Simulation summary

reduced-density amorphous InGaZnO₄ (ρ = 4.75 g cm⁻³), O atom (of a hydroxyl; neighbours Ga at 1.92 Å (which has 4 O), In at 2.15 Å (5 O); H at 0.973 Å; 0.97 Å from the defect) at interstitial H (charge +1; as a hydroxyl; nearest metals Ga at 2.6 Å, In at 2.8 Å, Ga at 2.9 Å, Zn at 3.0 Å and Zn at 3.4 Å) by r2SCAN ΔSCF (remark: a learned potential made the glass; without the cell's charged background, about 0.2 eV higher per unit of positive charge) => oxygen 1s core-level binding energy minus its mean value in the film without defects 1.99 eV
amorphous In-Ga-Zn oxide (In:Ga:Zn = 2:1:2), O atom (neighbours Zn at 2.01 Å (which has 4 O), Zn at 2.03 Å (4 O), In at 2.14 Å (5 O), In at 2.31 Å (4 O); 2.43 Å from the defect) at an O vacancy (charge 0; the missing O was bonded to 3 In and 1 Ga; nearest metals Ga at 1.6 Å, In at 1.9 Å, In at 2.4 Å, In at 2.4 Å and Ga at 3.5 Å) by LAK ΔSCF on r2SCAN geometries (remark: not checked against measurements; a learned potential made the glass) => oxygen 1s core-level binding energy minus its mean value in the film without defects -0.06 eV
bare Mo(110) slab, O atom (bonded to Mo, and to Mo of the surface) of intact adsorbed MoO2Cl2, coverage 0.89 × 10¹⁴ cm⁻² by r2SCAN ΔSCF on r2SCAN+rVV10 geometries (remark: not checked against measurements; partly dissociated, with a bond stretched by over 18%; at best metastable, as a reacted form is lower) => O 1s core-level shift (CLS) from O bound to Mo in gas-phase MoO₂Cl₂ after conversion to the vacuum scale by adding the adsorbate-free surface's work function -3.92 eV, initial-state contribution to the oxygen 1s chemical shift from oxygen bonded to molybdenum in MoO₂Cl₂ vapour, corrected by adding the adsorbate-free substrate's work function -0.83 eV, core-hole screening part of the O 1s CLS relative to O bonded to Mo in an isolated MoO₂Cl₂ molecule, with the pre-adsorption surface work function added to the binding energy -3.09 eV
amorphous SiO2 with 4.1 F per nm², O atom (in C4H8O; bonded to C, and to Si of the surface) of reacted butanal (inserted into a surface Si-O bond), coverage 0.69 per nm² by r2SCAN ΔSCF on r2SCAN+rVV10 geometries (remark: not checked against measurements; one small patch, and a learned potential made the glass; the surface is metastable, as it has a lower form; other products may be lower) => core-level O 1s binding-energy shift (relative to O bonded to C in gaseous butanal) 0.22 eV, initial-state part of the O 1s shift (relative to O bonded to C in gaseous butanal) 1.20 eV, final-state (screening) part of the O 1s shift (relative to O bonded to C in gaseous butanal) -0.98 eV